Computed values

slab model of the orthorhombic Pca21 ZrO₂ (011) surface (free-standing, 8 cation layers), polarization along c, fluorine substituted for oxygen 2:1 on both surfaces, 3 O replaced per surface per 38 Å² cell by r2SCAN+rVV10 (remark: not checked against measurements) => vacuum level (VL) offset of the +P face with respect to the −P face -0.36 eV
unsupported w-GaN(0001) film (P6_3mc, 7 cation layers), adsorption of OH⁻ at the positive polar face and H⁺ at the opposite face, each at an areal density of 3 per 35 Å², 2×2 cell by LDA on r2SCAN+rVV10 geometries (remark: not checked against measurements; sensitive to the arrangement of H) => vacuum level (VL) offset of the +P face with respect to the −P face 0.94 eV
a free-standing (001) film of 4 cation layers cut from polar orthorhombic (Pca21) Hf0.5Zr0.5O2, polar axis c, Hf and Zr in alternate planes, with 2 H2O taken up on each face per 26 Å² cell by r2SCAN+rVV10 (remark: not checked against measurements; it may have no barrier to the lower form; sensitive to the arrangement of H; only metastable) => vacuum level (VL) offset of the +P face with respect to the −P face -0.57 eV